First-principles data

Task: estimate the r2SCAN+rVV10 result for K3TcO2(CN)4 in P-1.
Answer: net spin moment 0.00 μB per atom

Task: estimate the r2SCAN result for LiMgPt in F-43m.
Answer: mean absorption cross section per unit volume of a small sphere in water at wavelengths from 700 to 1350 nm 7.7 μm² per μm³ and mean absorption cross section per unit volume of a small sphere in water at wavelengths from 400 to 700 nm 25.4 μm² per μm³

Task: estimate the r2SCAN+U result for MnLiBr<sub>3</sub> in R-3.
Answer: atomic volume 24.9 Å^3/atom

Task: estimate the r2SCAN+rVV10 result for BeBiF<sub>5</sub> in P1.
Answer: ΔE<sub>f</sub> -2.98 eV/atom

Q: What does r2SCAN+rVV10, quasi-harmonic to first order give for HgTl3Bi in I4mm?
A: The r2SCAN-calculated average linear thermal expansivity at T = 300 K is 31.6 ×10⁻⁶ K⁻¹, the r2SCAN Grüneisen parameter γ at 300 K is 2.37 and the α<sub>V</sub> B<sub>T</sub> (300 K, r²SCAN) is 3.39 MPa/K.

As measured, SnS2 (P-3m1) has a cohesive energy of 3.49 eV per atom (heats of formation). As measured, SnS2 (hexagonal, P-3m1) has a density of 4.5 g/cm³.
Task: estimate the r2SCAN+rVV10 result for SnS<sub>2</sub> in Ibam.
Answer: volumetric mass density 3.49 g/cm3, decomposition energy ΔE<sub>d</sub> (compound minus competing phases) 157 meV per atom and atomisation energy per atom 3.57 eV/atom

Q: What does r2SCAN give for NbTiSr<sub>2</sub>O<sub>6</sub> in I4/m?
A: The net spin moment is 0.00 μB per atom.

Q: What does r2SCAN give for Sb2O3(TeO3) in P21?
A: The ΔE<sub>f</sub> is -1.31 eV/atom.

Q: What does PBEsol with the coupling to phonons give for C49 HfSi<sub>2</sub>?
A: The electronic heat capacity coefficient γ<sub>el</sub> is 1.85 mJ/(mol K²).

Task: estimate the isotropic Eliashberg theory in PBEsol result for Hg<sub>4</sub>Ir in Im-3m.
Answer: isotropic Eliashberg T<sub>c</sub> 0.9 K

Task: estimate the r2SCAN result for NbBiS<sub>2</sub> in P6<sub>3</sub>/mmc.
Answer: atomic volume 21.9 Å^3/atom

Task: estimate the r2SCAN result for AlPt<sub>2</sub>Li in P4/mmm.
Answer: ΔE<sub>f</sub> -0.96 eV/atom

Task: estimate the PBEsol, harmonic result for BiMgSrH in R-3m (element: Sr).
Answer: lowest Γ-point optical phonon frequency (PBEsol, negative if imaginary) 52 cm⁻¹, PBEsol maximum zone-center phonon frequency without the nonanalytic term 1078 cm⁻¹, lowest phonon frequency at cell-doubling q-points (PBEsol, negative if imaginary) 28 cm⁻¹, most negative phonon frequency (PBEsol, 0 if no imaginary modes) 0 cm⁻¹, highest phonon frequency calculated with PBEsol 1112 cm⁻¹ and ⟨ω<sub>ph</sub>⟩ from PBEsol 273 cm⁻¹

Task: estimate the r2SCAN+rVV10 result for InSiTe3 in R-3.
Answer: ΔE<sub>f</sub> -0.30 eV/atom

Task: estimate the HSE06 result for RbF<sub>3</sub> in I4/mcm.
Answer: calculated smallest direct gap 4.47 eV

Q: What does PBEsol give for Al<sub>3</sub>AuLi<sub>2</sub> in P3m1?
A: The ΔE<sub>f</sub> is -0.26 eV/atom.